DFT results

Q: What does harmonic transition-state theory on optB88-vdW//rev-vdW-DF2 give for ligand loss from Mo(N(CH3)2)2* to give Mo(N(CH3)2)* and N(CH3)2* on Mo(321) (remark: the same calculation in rev-vdW-DF2 missed its lab check on barriers)?
A: The log10 of the forward rate constant in s⁻¹ (200 °C) is 8.6, the log10 of the forward rate constant in s⁻¹ (300 °C) is 9.3, the log10 of the forward rate constant in s⁻¹ (400 °C) is 9.8 and the log10 of the backward rate constant in s⁻¹ (300 °C, per site at unit coverages) is 5.4.

Q: What does harmonic transition-state theory on RPBE//rev-vdW-DF2 give for the reaction RhCp(CO)2* → RhCp(CO)* + CO* on Rh(111) precovered with 5.1 O per nm² (periodic surface cell of 1.57 square nanometres) (remark: the saddle has no imaginary mode on a rigid slab; may be too fast, as any rise to the separated fragments isn't counted)?
A: The log10 of the forward rate constant in s⁻¹ (200 °C) is 12.2, the log10 of the forward rate constant in s⁻¹ (300 °C) is 12.3, the log10 of the forward rate constant in s⁻¹ (400 °C) is 12.4 and the log10 of the reaction probability per collision from the gas (300 °C, if the layer doesn't block it) is -0.4.

Q: What does harmonic transition-state theory on RPBE//rev-vdW-DF2 give for cyclo[C(C(C)(CH3))CHCHC(C)CHCH]_ad + O_ad → cyclo[C(C(C)(CH3))CHCC(C)CHCH]_ad + OH_ad on the (10-11) surface of Ru?
A: The log10 of the forward rate constant in s⁻¹ (200 °C, per site at unit coverages) is -3.7, the log10 of the forward rate constant in s⁻¹ (300 °C, per site at unit coverages) is -0.7, the log10 of the forward rate constant in s⁻¹ (400 °C, per site at unit coverages) is 1.3 and the log10 of the backward rate constant in s⁻¹ (300 °C, per site at unit coverages) is 5.6.

Task: estimate the harmonic transition-state theory on optB88-vdW//rev-vdW-DF2 result for the reaction of adsorbed cyclo[CH(O)CHCH2CH2CHCH] with adsorbed O to adsorbed cyclo[CH(O)CHCH2CHCHCH] and OH on Ir(111) (remark: the same calculation in rev-vdW-DF2 missed its lab check on barriers; a lower path, on which other bonds change too, may exist).
Answer: log10 of the forward rate constant in s⁻¹ (200 °C, per site at unit coverages) 1.7, log10 of the forward rate constant in s⁻¹ (300 °C, per site at unit coverages) 3.7, log10 of the forward rate constant in s⁻¹ (400 °C, per site at unit coverages) 5.2 and log10 of the backward rate constant in s⁻¹ (300 °C, per site at unit coverages) 0.1

Task: estimate the harmonic transition-state theory on rev-vdW-DF2 result for H atom transfer from adsorbed CHNH to the Si-terminated TaSi2(10-12) surface, leaving HCN* (remark: this method missed its lab check on barriers; the surface itself rearranges).
Answer: log10 of the forward rate constant in s⁻¹ (200 °C) 3.6, log10 of the forward rate constant in s⁻¹ (300 °C) 5.3, log10 of the forward rate constant in s⁻¹ (400 °C) 6.5 and log10 of the backward rate constant in s⁻¹ (300 °C, per site at unit coverages) 3.7